monoclinic HfTa2Nb2C5 in C2/m by r²SCAN+SOC (remark: doubtful: it includes the strain energy of another functional's geometry) -> energy of formation -0.81 eV per atom
rhombohedral Cr2GaC (chromium gallium carbide) in R3m by PET-OMat-S (machine-learned potential) -> energy of formation -0.16 eV per atom
ZrAgAl in P-6m2, (11-20) surface, 4.5 Å film by DFT (LDA) (remark: doubtful: it includes the strain energy of another functional's geometry) -> surface energy 1.85 J/m²
monoclinic NbAsSe5 in P21/m by HSE06+D3(BJ) (remark: doubtful: it includes the strain energy of another functional's geometry) -> energy of formation -0.45 eV per atom
monoclinic Zr3TaSe8 in C2/m, ultrathin sheet, number of layers: 1 by r²SCAN+D3(BJ)-ATM -> cleavage energy 0.31 J/m²
tetragonal ScNi2Ge3 in I4/mmm by PBEsol+DMFT -> largest lasting moment of a d shell in the paramagnet 0.097 μB, largest instantaneous moment of a d shell 0.992 μB, mass enhancement of the quasiparticles 1.149
monoclinic Cd2ZnS3 in Cm by PET-OMAD-S (machine-learned potential) -> volume 22.7 Å³ per atom
monoclinic ordered HfSnS2.5Se1.5 in Pm, Sb_S (site 2 of 5), on 1 of 10 sublattice sites by r²SCAN+rVV10 (remark: doubtful) -> net spin moment of the cell 0.333 μB, largest spin moment on one atom 0.083 μB
K3Na2I5 in Immm, (010) surface, 10.3 Å film by r²SCAN+SOC (remark: doubtful: it includes the strain energy of another functional's geometry) -> surface energy 0.10 J/m²
Ta2O5 in Cmmm, Fe substituting for Ta, 1 in 8 by DFT-PBEsol -> substitution energy 7.93 eV
A15 Nb3Pt, Ru_Pt, doped with 25% ruthenium by DFT-HSE06 -> density of states within about 0.4 eV of the Fermi level 0.719 states/eV per atom
SrMg2F6 in P-31m, (11-20) surface, 10.5 Å film by DFT-HSE06 (remark: doubtful: it includes the strain energy of another functional's geometry) -> surface energy 0.68 J/m²
IrAsTe in Pca21 by r²SCAN+D3(BJ) -> volume 19.7 Å³ per atom
trigonal BiSb5Te9 in P3m1, v_Sb^{×} (site 3 of 5), supercell of 45 atoms by PBE0 -> calculated widest gap near the Fermi level 0.312 eV, calculated gap between filled and empty levels 0.000 eV, largest spin moment on one atom 0.126 μB
hexagonal TaMo3S6Se2 in P-6m2, P_S (site 3 of 3), on 1 of 18 sublattice sites by GFN1-xTB (tight binding) (remark: doubtful: it relaxed to a cell whose proportions differ from the given one's by over 8%) -> density of states within about 0.4 eV of the Fermi level 0.460 states/eV per atom
MnP-type palladium monosilicide in Pnma by DFT (LDA) (remark: doubtful: it includes the strain energy of another functional's geometry) -> energy of formation -0.61 eV per atom [measured: formation enthalpy -54 kJ/mol]